DFT results

Sr2Bi in I4/mmm (temperature: melting, phases: both) was studied in ab initio molecular dynamics (r²SCAN, at a learned potential's melting point), where its solid-phase volume V$_{s}$ at the calculated T$_{m}$ (AIMD) equals 42.07 Å³ per atom.